{"formula": "Zn3NbAu4", "sg": "P4/mmm", "xc": "DFT (PBEsol)", "ρ [g/cm3]": 14.20, "⟨dNN⟩ [Å]": 2.738, "unit-cell parameter a [Å]": 2.966, "cell length c [Å]": 14.32, "average Zn-site bond length (12 nearest neighbors) [Å]": 2.802}
{"formula": "MoZrSe3Te", "sg": "Pm", "xc": "MACE-MPA-0 (machine-learned potential)", "remark": "doubtful: it includes the strain energy of another functional's geometry", "heat of formation [eV per atom]": -0.76}